DFT results

r²SCAN+rVV10 run on Ge2 Sn1 Te3 [P3m1] finished: static k value = 121.6
DFT (PBEsol) run on F12 Mg4 Na3 Rb1 [Cmcm] finished: static k value = 9.1
r2SCAN meta-GGA run on C4 Cd1 N4 Se4 Zn1 [I-4] finished: static k value = 4.8
r2SCAN meta-GGA run on Ba1 F6 Th1 [P-6m2] finished: static k value = 27.3
r2SCAN meta-GGA run on Se5 Th2 [Pbcn] finished: static k value = 56.7
r²SCAN+rVV10 run on VO2(ClO2) [P1] finished: static k value = 15.0
r²SCAN+rVV10 run on Bi2 O6 U1 [P-3m1] finished: static k value = 42.2
r²SCAN+D4 run on TeCl [C2/m] finished: static k value = 48.4
r2SCAN meta-GGA run on B1 Ca1 Na1 O3 [P-62m] finished: static k value = 6.5
r2SCAN meta-GGA run on N1 Nb1 O1 [I41md] finished: static k value = 63.4
DFT (PBEsol) run on Al1 Na1 O4 Si1 [I-4] finished: static k value = 5.9 [experiment: Al1 Na1 O4 Si1 (nepheline, P63): static permittivity 6.82 (natural mineral)]
HSE06 hybrid DFT run on C4 N4 Na2 Pd1 [I-4] finished: static k value = 4.0
HSE06 hybrid DFT run on AsPO4 [P21] finished: static k value = 15.5
DFT (PBEsol) run on As1 O6 Sc1 Sr2 [I4/m] finished: static k value = 24.4
r2SCAN meta-GGA run on Ba1 Ga1 Nd1 O4 [P212121] finished: static k value = 18.3
DFT (PBEsol) run on Ac2MgZrO6 [P21/c] finished: static k value = 41.3
r2SCAN meta-GGA run on K4 O1 Sb2 Sr2 [I4/mmm] finished: static k value = 19.8
r²SCAN+rVV10 run on As2 Ge1 K2 [Ibam] finished: static k value = 10.4
r2SCAN meta-GGA run on Bi1 Cs2 O6 Re1 [P3m1] finished: static k value = 6.5
r²SCAN+rVV10 run on ordered Na0.5Li0.5I [Pna21] finished: static k value = 4.4
r2SCAN meta-GGA run on Ca3 In2 O12 Si3 [Ia-3d] finished: static k value = 9.6
r²SCAN+rVV10 run on glaserite-type K3Na(SeO4)2 [P-3m1] finished: static k value = 8.2
r²SCAN+rVV10 run on Al1 Cl2 N3 [C2/m] finished: static k value = 6.3
HSE06 hybrid DFT run on Al1 Cl3 F6 [R-3] finished: static k value = 12.2